Computed values

Compound, Case, Method, Remark, "d_min(Mg–C), q = 0 [Å]", Displacement of Mg from the lattice site in charge state 0 [Å]
3C-silicon carbide, point defect Mg_{C}, HSE06, this charge state isn't settled, 2.11, 1.33